Compound & Symmetry & System & Theory & Result \\
\hline
dibismuth tritelluride & - & substitutional S on the Te site (6-fold site) in a sheet, 1 in 21 & WC & valence band maximum below the vacuum level 5.48 eV \\
GaTlSeTe & R3m, rhombohedral & atomically thin sheet, 2 layers & MACE-MPA-0+D3(BJ) (machine-learned potential) & energy of cleavage 0.45 J m⁻² \\